First-principles data

[optB88-vdW//rev-vdW-DF2] Ru(0001) surface reaction step AlH3Cl(s) + RuCl3(s) → RuHCl3(s) + AlH2Cl(s), with (s) denoting an adsorbed surface species (remark: this method puts whole depositions too far uphill): reaction energy (each species adsorbed separately) = -0.19 eV
[r2SCAN+rVV10] uncovered Mo(110) surface, reaction Cl* + H* → HCl (ligand's removal by adsorbed hydrogen; following HCl → Cl* + H*), lateral cell area of 1.12 nm² (remark: not checked against measurements): reaction energy (to the separated products) = 3.11 eV